Computed values

B2Te5 (space group I4/m)
functional: LDA
formation energy from the elements: 0.24 eV per atom

ordered In0.5Al1.5O3 (space group R-3), R3 ordering, 12% unlike pairs
functional: mBJ
remark: doubtful
harmonic average of the effective mass of holes over crystal directions: 2.165 m_e

Mg3B5C (space group Amm2), (010)-plane biaxial strain: +2.4%
functional: r2SCAN
density of electronic states g(E) within roughly 0.2 eV on either side of the Fermi level: 0.150 states/eV per atom

2H-tungsten diselenide (space group P63/mmc), (0001)-plane biaxial strain: +0.75%
functional: GFN1-xTB (tight binding)
electron effective mass m*: 0.62 m_e